formula	space group	system	method	γ<sub>surf</sub> [J m⁻²]
CdTi<sub>2</sub>O<sub>5</sub>	Cmcm	(023)-oriented surface	r²SCAN	0.77
(BF3)(SOClF)(CF4)2	P1	(101) surface	r²SCAN+D4	0.05
DyNiB<sub>4</sub>	Pbam	(121)-oriented surface, nonmagnetic calculation	r²SCAN	2.06
AgInSiSe4	I-4	(103) surface	r²SCAN+rVV10	0.54